We ran rSCAN on the (110) face of cubic diamond (carbon) (film thickness: 8.8 Å, termination: H) and found that its electron affinity is 0.73 eV. We ran LDA on a two-dimensional crystal of BN (boron nitride) (space group P-6m2, hexagonal) (4 layers thick) (remark: doubtful) and found that its electron affinity is 2.07 eV. When BN (cubic, F-43m) is measured, the electron affinity is -0.3 eV. We ran HSE06 on a Mg6SiSnGe(100) slab (space group Imm2, orthorhombic) (thickness t = 4.6 Å) and found that its electron affinity is 3.05 eV. When the (010) face of magnesium zinc oxide (MgZn3O4) (space group Cm, monoclinic) (thickness t = 6.5 Å) is calculated with r2SCAN, the electron affinity is 3.73 eV.